Simulation summary

slab model of the orthorhombic Pca21 ZrO2 (101) surface (free-standing, 8 cation layers), 1 by 2 cell, polar axis c, positive face gains 3 F⁻ and negative face has as many O swapped out for F per 74 Å² cell | r2SCAN+rVV10 (remark: not checked against measurements; the k-mesh can miss a band edge) | IE (positive polar face) 7.46 eV | IP (P⁻ surface) 6.28 eV | EA of the positively polarized surface 4.02 eV | χ (P⁻ surface) 2.84 eV | calculated VBM–CBM gap (counting any surface states) 3.44 eV
free-standing HfO2 slab (parent phase: monoclinic P21/c, orientation: (110), cation layers: 8), pristine surfaces, ε_biaxial = -3% | r2SCAN+rVV10 (remark: not checked against measurements; the k-mesh can miss a band edge) | average ionization potential of the two surfaces 5.92 eV | electron affinity χ (two-surface average) 1.71 eV | calculated VBM–CBM gap (counting any surface states) 4.21 eV
slab model of the orthorhombic Pca21 Hf0.5Zr0.5O2 (011) surface (free-standing, 8 cation layers), polar axis c, Hf and Zr in alternate planes, in-plane lattice relaxed, with areas as cut, with 1 × (OH⁻ added on the positive face and H⁺ added on the negative face) per 37 Å² cell | r2SCAN+rVV10 (remark: the same calculation in HSE06 missed its lab check; sensitive to the arrangement of H; the k-mesh can miss a band edge) | bulk-referenced IP on the positive side of the polarization 7.31 eV | ionisation potential from the bulk valence band maximum at the negatively polarised face 6.31 eV
wurtzite AlN (10-10) slab model (space group P63mc, 6 cation layers, no substrate), 2×1 slab, coverage of 2 HF per 31 Å² on each face | r2SCAN+rVV10 (remark: not checked against measurements; sensitive to the arrangement of H; the k-mesh can miss a band edge) | average ionization potential of the two surfaces 8.51 eV | electron affinity χ (two-surface average) 3.38 eV | calculated VBM–CBM gap (counting any surface states) 5.13 eV